DFT results

[GGA-PBEsol] Ca2AuGa in Amm2, (010)-oriented surface, 6.1 Å film: E_vac − E_F = 3.20 eV
[optB88-vdW] Hf2Au3Cu in P4mm, (110)-oriented surface, 4.9 Å film: E_vac − E_F = 4.69 eV
[r²SCAN] SrFe2NAs in Cmcm, (100)-oriented surface, 5.8 Å film (remark: doubtful): E_vac − E_F = 3.72 eV
[HSE] Ir3Pt in R-3m, (11-20)-oriented surface, 5.5 Å film: E_vac − E_F = 5.26 eV
[SCAN+rVV10] NiCuTe in P4/nmm, (001) surface, 5.8 Å film: E_vac − E_F = 4.55 eV
[TASK] Zr3Rh2PdAl3 in P-62m, (10-10)-oriented surface, 18.5 Å film: E_vac − E_F = 3.39 eV
[HSE12s] Ta3Mo in P4/nmm, (001)-oriented surface, 13.0 Å film: E_vac − E_F = 3.92 eV
[r²SCAN] HfFeP in Pnma, (100)-oriented surface, 12.4 Å film: E_vac − E_F = 4.80 eV